DFT results

Within r²SCAN+D4, SbTe2 (space group No. 12) is found to have a magnetic moment per atom of 0.00 μ_B/atom.
RbNaBa5Sc4Sn4 (space group No. 107) was studied in r²SCAN+rVV10, where its volume equals 39.2 Å^3/atom.